Simulation summary

* h-BN, interstitial H atom complexed with the N vacancy, at the measured lattice, charge -1, spin 1/2, about Cs symmetry, nucleus: B with 3 N at 1.42 to 1.43 Å, 2.39 Å from the atom with the most spin: DFT-HSE06 (remark: in a test radical the isotropic part was over 25% off the all-electron value) principal ¹¹B hyperfine value (smallest in size) 0.87 MHz, principal ¹¹B hyperfine value (middle in size) 2.30 MHz, principal ¹¹B hyperfine value (largest in size) 12.2 MHz, core-polarization part of the isotropic ¹¹B hyperfine coupling -6.01 MHz